DFT results

Calculations on NaAgCdGeO4 (I-4) (on the lattice of NaAgCdPbO4) with SevenNet-l3i5 (machine-learned potential) (remark: without LO-TO splitting) yield a maximum zone-center phonon frequency (no LO-TO splitting) of 606 cm^-1. With DFT (r2SCAN), we obtain for LaYTl2S4 (P2/m) an E_f of -1.75 eV per atom. With r2SCAN+D4, we obtain for K2Cd2F4BrCl (I4mm) an electron effective mass m* of 0.42 m_e. Calculations on ordered Cd0.5Hg0.5Se (Cm) with hybrid DFT (HSE06) yield a calculated band gap E_g of 0.62 eV. Calculations on Hf2PtSe6 (R-3) with rVV10 yield a bulk modulus of 34 GPa. Calculations on LuCoBN (P4/nmm) with r2SCAN+rVV10 yield a volume of 10.6 A^3/atom. Calculations on Hf2TiSe6 (R-3) (+1.5% biaxial strain in the (0001) plane) with rVV10 (remark: without LO-TO splitting) yield a maximum zone-center phonon frequency (no LO-TO splitting) of 219 cm^-1. With HISS, we obtain for stannite Cu2ZnGeS4 (+0.8% uniaxial strain along [001]) a lowest ω_opt(Γ) (< 0 if imaginary) of 86.81 cm^-1. Calculations on AuSn2Sb (R3m) with DFT (r2SCAN) yield a volume of 26.5 A^3/atom. Calculations on ordered Mg0.5Zn0.5S0.25Te0.5Se0.25 (Pm) (on the lattice of Cd2Zn2STe2Se) with PET-OMAD-S (machine-learned potential) (remark: without LO-TO splitting) yield a maximum zone-center phonon frequency (no LO-TO splitting) of 303 cm^-1. With hybrid DFT (HSE06), we obtain for CdBe3S3Se (Pmm2) (-3% uniaxial strain along [100]) a lowest ω_opt(Γ) (< 0 if imaginary) of 69.01 cm^-1. With SCAN, we obtain for AgPdP (F-43m) an E_f of -0.04 eV per atom.